{"compound": "Ag3Cu3AlSn", "space_group": "Pm, monoclinic", "system": "V_Al^×, simulation box of 32 atoms", "method": "r2SCAN", "density of states within about 0.4 eV of the Fermi level [states/eV per atom]": 0.282}